Simulation summary

compound; symmetry; case; theory; remark; result
amorphous SiO2 (densified); -; one NH3 molecule, lowest-energy site in one cell, centered 2.37 Å from the nearest atom of the pristine glass, shortest contact N–Si 2.05 Å; rev-vdW-DF2 on r2SCAN+rVV10 geometries; "not checked against measurements; the glass is a bond-switching model"; E_sol (vs. free gas, < 0 if bound) -0.50 eV
freestanding (100)-oriented monoclinic ZrO2 (P21/c) thin film with a thickness of 8 cation layers; -; clean surface; one-shot HSE06 on r2SCAN+rVV10 orbitals and geometries; "this method missed its lab check; the k-mesh can miss a band edge"; ionization energy (IE) from the bulk VBM to the mean vacuum level of the two faces 8.50 eV
amorphous HfO2 film with Ti3AlC(001) top and bottom electrodes; -; "Al atom (bonded to 1 O at 2.01 Å and 8 Ti at 2.74 to 3.12 Å; in the electrode's outer plane) in a stack"; r2SCAN ΔSCF; "atoms' shifts narrowly missed their lab check; one small model of the interface; the stack's own moments are left out"; aluminum 2p photoelectron binding energy Eb below the Fermi level, calibrated to one experimental reference line 72.55 eV
Si(100)-(2×1), with one Cl on each dimer atom; -; etch step (*Si)2(*SiCl)Si• + ClF3(g) → (*Si)2(*SiCl)SiF + ClF2(g) (the dangling bond taking F from ClF3), 1.18 nm² cell; HSE06-D3(BJ)//r2SCAN+rVV10; "this method missed its lab check on barriers; a structure isn't fully relaxed; no saddle was found; other bonds change too; semilocal DFT tends to lower or remove radicals' barriers"; max(E_later − E_earlier) over all pairs of states on the reaction pathway, desorption included 2.54 eV
TaSi2; P6222; random substitution of silicon by tantalum, 18% of Si sites, equivalent to 12.2 per 100 total lattice sites, no thermal vibrations, isotropic average; LDA + Kubo-Greenwood on PBEsol geometries; not checked against measurements; "ρ_res 194 μΩ·cm; specific residual resistivity of the defects ρ0/c 16 μΩ cm per % of sites"
In-Ga-Zn oxide (amorphous, 3:1:2 metal atomic ratio); -; "O atom (bonded to 2 In and 1 Ga; 3.57 Å from the defect) at an O vacancy holding one H (charge +1; as H on metal; the missing O was bonded to 4 In; nearest metals In at 2.0 Å, In at 2.3 Å, In at 2.4 Å, In at 2.4 Å and In at 3.4 Å)"; LAK on r2SCAN geometries; "such values missed their lab check; a learned potential made the glass; the structure isn't a minimum in HSE06; includes a lasting rearrangement of the glass"; ¹⁷O quadrupole coupling constant (C_Q) 4.59 MHz
beta-Si3N4; P63/m; S on N's site, on the N site with 3 Si neighbours at a mean 1.74 Å, net spin 1 μB at charge -2 and 0 μB at charge -3, in a metastable form at charge -2; HISS; "it has rearranged away from the named sites; one charge is never the lowest (negative U); such values missed their lab check"; "vertical emission energy for radiative capture of an electron by the defect in charge state -2 0.34 eV; E_abs for electron photoemission to the conduction band from q = -3 (vertical) 3.18 eV; vertical luminescence energy for valence-band hole capture, initial defect charge -3 3.44 eV; Franck-Condon photoionization energy for hole release from charge -2 6.28 eV"
monoclinic (P21/c) HfO2 with Si on 6.25% of the cation sites, with the dopants filling adjacent cation planes in turn, normal to the polar phase's b axis; -; stress-free, Hf30Si2O64 cell; PBEsol; -; "direction-averaged clamped-strain static permittivity 17.7; lowest principal clamped static permittivity ε^S 14.9; median principal value of the static relative permittivity tensor, constant strain 17.9; largest principal low-frequency dielectric constant, clamped (fixed strain) 20.3"
Ta solute atom at the Σ3 (112) symmetric tilt grain boundary about [1-10] in fcc Cu; -; solute swapped for a Cu atom 2.5 Å from the plane of the boundary, one per 0.63 nm² of boundary area; r²SCAN; this method missed its lab check; segregation energy relative to a substitutional site in bulk Cu (negative = favorable segregation) 0.01 eV
AlH(CH3)Cl adsorbed on Al-terminated Al3Ti(110); -; -; optB88-vdW//rev-vdW-DF2; "the same calculation in rev-vdW-DF2 missed its lab check on binding energies; some starts fell apart, so it may be short-lived"; "harmonic Gibbs free energy of adsorption at 10 Pa and 200 °C -0.42 eV; harmonic Gibbs free energy of adsorption at 10 Pa and 300 °C -0.15 eV; harmonic Gibbs free energy of adsorption at 10 Pa and 400 °C 0.12 eV"
amorphous Al2O3 with 7.2×10¹⁴ OH/cm²; -; "HfCl4 adsorbed on a full inhibitor layer of butylphosphonic acid (bound by BuPO3H2 + OH* → PC4H10O3* + H2O; 5.4 per nm²), less one molecule per cell,, 1.11 nm² supercell"; transition-state theory on rev-vdW-DF2//r2SCAN+rVV10; "not checked against measurements; it binds more strongly between the inhibitors; one patch of a glass that a learned potential made; rates may be too high at low temperature; the reference layer relaxed to a lower form; the slab has a lower form; with estimated vibrations"; "Arrhenius parameter Ea of molecular desorption at 250 °C 0.68 eV; log10 of the rate coefficient for molecular desorption in s⁻¹ at 150 °C 9.4; log10 of the rate coefficient for molecular desorption in s⁻¹ at 250 °C 11.0; log10 of the rate coefficient for molecular desorption in s⁻¹ at 350 °C 12.0"
monoclinic HfO2; P21/c; interstitial H, charge -1, no free-carrier scattering, 1e20 defects/cm³, averaged over directions; r2SCAN + T-matrix and Boltzmann transport; "this method missed its lab check on dopants that give free carriers; the defect's scattering is probably a little low; the host's anharmonic force constants fit less well than usual"; "κL at 200 K 17.5 W m⁻¹ K⁻¹; κL at 400 K 8.68 W m⁻¹ K⁻¹; κL at 600 K 5.97 W m⁻¹ K⁻¹"